Simulation summary

crystal	system	functional	remark	O 1s binding energy shift in the initial-state approximation, relative to the O mean in the pristine film [eV]	initial-state contribution to the O 1s binding energy shift, referenced to the same atom with no defect present [eV]
amorphous mixed oxide of indium, gallium and zinc in the atomic proportions 2:1:1	O atom (bonded to 2 In and 1 Zn; 2.83 Å from the defect) at an O vacancy holding one H (charge +1; as H on metal; the missing O was bonded to 2 In and 1 Ga; nearest metals In at 2.1 Å, In at 2.4 Å, Zn at 2.6 Å, Ga at 2.7 Å and Zn at 3.1 Å)	r2SCAN meta-GGA	not checked against measurements; a learned potential made the glass; without the cell's charged background, about 0.2 eV higher per unit of positive charge; with the core hole its sign may differ	-0.48	0.12